Compound; Space group; Case; Method; Remark; Result
the gas-phase dissociative electron attachment e⁻ + RhOCl2 → RhOCl + Cl⁻; -; -; CCSD(T)//ωB97X-D3(BJ); "not checked against measurements; some of this molecule's thresholds have a large triples correction"; thermochemical threshold at 0 K -0.64 eV
free-standing HfO₂ slab (parent phase: monoclinic P21/c, orientation: (011), cation layers: 7); -; bare surfaces; r2SCAN+rVV10; "not checked against measurements; the k-mesh can miss a band edge"; "ionisation potential referenced to the higher of the two faces' vacuum levels 6.47 eV; IE (lower-E_vac face) 5.98 eV; EA (higher-vacuum-level surface) 2.34 eV; lower-vacuum-level-side electron affinity 1.85 eV; theoretical electronic band gap (counting any surface states) 4.13 eV"
cyclo[CH(SiCl3)CHCHCHCH] adsorbed on Si-terminated ZrSi2(021) (axes c < a < b); -; -; detailed balance with unit sticking on r2SCAN+rVV10//rev-vdW-DF2; the same calculation in rev-vdW-DF2 missed its lab check on binding energies; "log10(kd/s⁻¹) for desorption at 200 °C 1.8; log10(kd/s⁻¹) for desorption at 300 °C 4.8; log10(kd/s⁻¹) for desorption at 400 °C 6.9"
amorphous 2:1:2 indium-gallium-zinc oxide; -; "Zn atom (bonded to 4 O; 2.86 Å from the defect) at interstitial H (charge -1; as a hydroxyl; nearest metals Zn at 2.6 Å, In at 2.7 Å, In at 2.7 Å, Zn at 2.9 Å and In at 2.9 Å)"; r2SCAN; "such values missed their lab check; a learned potential made the glass; it may ionize in a larger cell; metals trap two of the electrons, and in HSE06 such forms are almost never as stable as charge +1"; "⁶⁷Zn quadrupole coupling C_Q (eQV_zz/h) -22.7 MHz; ηQ 0.29"
bare Ru(0001) facet; -; reaction aniline → NHPh* + H* (dissociative adsorption), slab model with a 1.01 nm² lateral cell; transition-state theory on rev-vdW-DF2//r2SCAN+rVV10; r2SCAN+rVV10 missed its lab check on barriers; "log10 of the rate constant in s⁻¹ from the adsorbed state at 100 °C 3.5; log10 of the rate constant in s⁻¹ from the adsorbed state at 200 °C 5.5; log10 of the rate constant in s⁻¹ from the adsorbed state at 300 °C 6.9; log10 of the rate constant in s⁻¹ from the adsorbed state at 400 °C 7.8"
the gas-phase reaction AsCl3 + NH3 → AsCl2(NH2) + HCl; -; -; r2SCAN-D4//PBE0-D3(BJ); not checked against measurements; ΔH_rxn at 298 K 37.1 kJ mol⁻¹
amorphous In-Ga oxide (In:Ga = 2:1); -; "O atom (bonded to 4 In; 3.03 Å from the defect) at an O vacancy (charge 0; the missing O was bonded to 3 In and 1 Ga; nearest metals In at 1.7 Å, In at 2.0 Å, Ga at 2.2 Å, In at 2.7 Å and Ga at 3.3 Å)"; r2SCAN; "not checked against measurements; a learned potential made the glass; includes a lasting rearrangement of the glass; with the core hole its sign may differ"; "O 1s binding energy shift without final-state effects, relative to the O average in the defect-free film 0.21 eV; initial-state contribution to the O 1s binding energy shift, referenced to the same atom with no defect present 0.09 eV"
hafnon (HfSiO₄); -; zinc at the silicon position; HSE06; -; "zero-phonon energy for electron capture at a centre of charge -1 5.59 eV; Franck–Condon relaxation energy on electron trapping by the -1 charge state 0.78 eV; average phonon energy for electron capture in charge state -1 83 meV; Huang–Rhys factor (lower bound) for electron capture in the -1 charge state 9.3; classical CC-diagram barrier to nonradiative electron trapping by a defect of charge -1 7.45 eV; luminescence peak if a centre of charge -1 captures an electron radiatively 4.81 eV"
amorphous In-Ga-Zn oxide (In:Ga:Zn = 4:1:1); -; O atom (bonded to 3 In and 1 Zn at 2.03 to 2.31 Å), defect-free, quenched sample 2; r2SCAN; "such values missed their lab check; a learned potential made the glass"; "¹⁷O quadrupole coupling constant (C_Q) 2.75 MHz; ηQ 0.56"
reaction Ni(dmap)* → Ni(CH3N(CH3)CH2C(CH3)O)* + H* on Ni/Si-terminated NiSi(010) (axes b < a < c); -; dmap: 1-dimethylamino-2-propoxide; harmonic transition-state theory on RPBE//rev-vdW-DF2; the barrier may be too low, as DFT didn't follow the whole path; "log10(kf/s⁻¹) at 200 °C -2.0; log10(kf/s⁻¹) at 300 °C 0.6; log10(kf/s⁻¹) at 400 °C 2.5; log10 of the reverse rate constant in s⁻¹ at 300 °C, per site at unit coverages 4.4"
bare copper(111) versus amorphous SiO₂, OH coverage 4.1 nm⁻²; -; "initial uptake of MoCl5 after the inhibitor butanethiol (100 Pa; a layer with a one-molecule gap in each cell wherever it stays), at 10 Pa precursor"; transition-state theory on r2SCAN+rVV10 (no better than guessing on published processes); "this method missed its lab check on sticking probabilities; first steps on ideal surfaces, not a film's selectivity; one patch of a glass that a learned potential made; the slab has a lower form; this approach missed its lab check on selectivity"; log10 of the Cu(111)/SiO₂ uptake rate ratio at 250 °C 1.0
the gas-phase protolysis Ga(CH3)3 + CH3OH → Ga(CH3O)(CH3)2 + CH4; -; -; ωB97M-V//ωB97X-D3(BJ); -; "ΔrH(298 K) -87.9 kJ mol⁻¹; reaction Gibbs energy ΔrG at 100 °C and 1 bar -80.0 kJ mol⁻¹; reaction Gibbs energy ΔrG at 200 °C and 1 bar -77.9 kJ mol⁻¹; reaction Gibbs energy ΔrG at 300 °C and 1 bar -75.6 kJ mol⁻¹; reaction Gibbs energy ΔrG at 400 °C and 1 bar -73.3 kJ mol⁻¹"
one N atom replacing one O atom in amorphous In-Ga-Zn oxide (In:Ga:Zn atomic ratio 2:1:1); -; in the 0 charge state, where nitrogen bonds to indium atoms at 2.13, 2.13 and 2.18 Å; r2SCAN; a learned potential made the glass; Bader charge q_Bader of that N -1.10 e
amorphous In₂O₃; -; "O atom (bonded to 3 In; to 4 In without the defect; 3.05 Å from the defect) at interstitial H (charge -1; as a hydroxyl; nearest metals In at 2.6 Å, In at 2.7 Å, In at 2.8 Å, In at 2.9 Å and In at 2.9 Å)"; HSE06 on r2SCAN geometries; "such values missed their lab check; a learned potential made the glass; it may ionize in a larger cell; metals trap two of the electrons, and in HSE06 such forms are almost never as stable as charge +1; includes a lasting rearrangement of the glass"; ¹⁷O quadrupole coupling constant (C_Q) 4.46 MHz
the gas-phase reaction InMe2(NCO) → InMe2 + NCO; -; -; a collision-limit estimate on ωB97M-V//PBE0-D3(BJ); not checked against measurements; "upper bound on log10(k∞/s⁻¹) at 200 °C -26.4; upper bound on log10(k∞/s⁻¹) at 300 °C -18.6; upper bound on log10(k∞/s⁻¹) at 400 °C -13.0"
near-interfacial V_O in an amorphous HfO₂/In₃GaZn₂O₈ bilayer, both layers amorphous; -; 0.5 Å into the amorphous In3GaZn2O8 from interface 2, total charge 0, reaction: the O vacancy + H2 → 2 H on its cations; r2SCAN+rVV10; "one path at one site in one model; may include a change elsewhere in the stack; not checked against measurements"; energy of the reaction-path end point relative to the neutral site and H₂ at infinite separation 0.47 eV
a stack of amorphous Al2O3 between Mo(110) electrodes with 6.2 more O per nm²; -; -; LAK; one small model of the interface; net electron gain of the electrode per interface area, Bader partitioning -7.82 per nm²
amorphous 1:4:1 indium-gallium-zinc oxide; -; "O atom (bonded to 2 In and 2 Ga; 3.34 Å from the defect) at interstitial H (charge -1; as H on metal; nearest metals In at 1.9 Å, In at 2.0 Å, Zn at 2.8 Å, In at 2.9 Å and Ga at 3.2 Å)"; LAK on r2SCAN geometries; "such values missed their lab check; a learned potential made the glass; usually not the lowest form at this charge"; ¹⁷O quadrupole coupling constant (C_Q) -3.04 MHz
isolated La⁰–W⁰ atom pair; -; head-on impact, CM-frame energies, lowest electronic state obtained; scalar-relativistic MP2; "not checked against measurements; lacks spin-orbit coupling, which matters here; far from CCSD(T), as second order isn't enough"; "closest-approach distance at 1 eV 1.827 Å; closest-approach distance at 3 eV 1.770 Å; closest-approach distance at 10 eV 1.654 Å"
Na/1H-WS₂ monolayer with one upper-face S monovacancy (one Na atom, no substrate); -; -; RPBE on r2SCAN+rVV10 geometries; not checked against measurements; "Ea for penetration of the sheet from above, from the landing site 8.76 eV; through-sheet diffusion barrier from below, starting at the landing site 8.36 eV"
the reaction CH2CH2OH* → CH2CHOH* + H* on Ni(111); -; -; rev-vdW-DF2; not checked against measurements; energy of reaction with all species adsorbed separately -0.35 eV
O-covered Mo(110) (0.50 ML, threefold sites, 2×1); -; Si atom (bonded to 4 F, and to O of the surface) of intact adsorbed SiF4, coverage = 0.89/nm2; RPBE ΔSCF on r2SCAN+rVV10 geometries; "its lab check passed, but had no case like this; partly dissociated, with a bond stretched by over 18%; at best metastable, as a reacted form is lower"; Si 2p3/2 binding energy (referenced to the Fermi level, calibrated to one measured line) 103.24 eV
gas-phase dissociative electron attachment e⁻ + SiMeCl → SiMe + Cl⁻; -; -; r2SCAN-D4//ωB97X-D3(BJ); not checked against measurements; thermochemical threshold at 0 K 0.94 eV
RuAl; No. 221; unsupported 2.95-nm-thick nanosheet with (110) faces, made, 14 atomic planes, ordered array of 7.9 H adatoms per nm² on the upper surface, at 300 K, current flow in the [001] direction; RPBE on rescaled r2SCAN geometries; "not checked against measurements; a slightly lower magnetic state may exist; for the clean film: functionals differ widely on its moments"; ballistic conductance normalized to the clean-film value in the same crystallographic direction 0.948
hydroxylated m-ZrO₂(-111) slab carrying 4.5 bridging OH per nm²; -; bis(ethylbenzene)molybdenum adsorbed, 1.33 nm² of surface per supercell; ωB97M-V//r2SCAN+rVV10; not checked against measurements; E_ads of the molecule (negative = bound) -1.32 eV
gas-phase reaction SiH2F2 → SiF2 + H2; -; -; optB88-vdW//PBE0-D3(BJ); not checked against measurements; ΔrH(298 K) 121.1 kJ mol⁻¹
monoclinic Ga₂O₃; -; complex formed by aluminum at the gallium position and an oxygen self-interstitial, charge -1, spin 1/2, on the Ga site with 6 O at a mean 2.00 Å, about C1 symmetry, nucleus: Ga with 5 O at 1.86 to 1.99 Å, 1.99 Å from the atom with the most spin; HSE06; "this charge is never the stable one; the isotropic part lacks core polarization"; "⁶⁹Ga principal hyperfine coupling constant (smallest in magnitude) -79.5 MHz; middle principal value of A(⁶⁹Ga) by magnitude -80.8 MHz; ⁶⁹Ga A-tensor eigenvalue of largest magnitude -84.3 MHz"
4H-SiC; P63mc; Be on Si's site, in its lowest form at each charge; HSE06; not checked against measurements; "Ω_rel for q = -1 with EF at the valence-band maximum 0.0 Å^3; relaxation volume (charge state -1, electron reservoir at the CBM) -0.4 Å^3; biaxial strain coefficient of the formation energy ((001) plane, tensile strain positive) in charge state -1, Fermi energy at the valence-band maximum 42 meV/%; strain sensitivity of the defect formation energy under [100] uniaxial tensile stress, signed minimum over orientations (q = -1, Fermi level at VBM) 3 meV/%; max. dE_f/dε over orientations (uniaxial stress ∥ [100], tensile ε > 0, q = -1, EF = E_VBM) 24 meV/%"
gaseous Mo(MeCp)2⁻; -; anion of: bis(methylcyclopentadienyl)molybdenum; ωB97M-V//ωB97X-D3(BJ); -; spin multiplicity of the lowest electronic state 2
dissociation of adsorbed MoOI₂ into MoI₂* and O* on Si-terminated t-MoSi₂(112) (tetragonal); -; -; rev-vdW-DF2; this method puts whole depositions too far uphill; energy of reaction with all species adsorbed separately -0.59 eV
lanthanum- and fluorine-doped tetragonal ZrO₂ (space group P42/nmc) with La on 6.25% of the cation sites and F on 3.12% of the anion sites; -; relaxed lattice parameters and positions (zero stress), one Zr₃₀La₂O₆₂F₂ SQS, no configurational averaging; r2SCAN+rVV10; not checked against measurements; orientationally averaged ε∞ 5.00
PtAl; No. 198; isolated [111] nanowire with a diameter of 0.75 nm, made, 26 atoms/cell, cell formula Al₁₃Pt₁₃; r2SCAN; "this method missed its lab check on elements' work functions; partly reconstructed from the ideal cut"; Φ 4.48 eV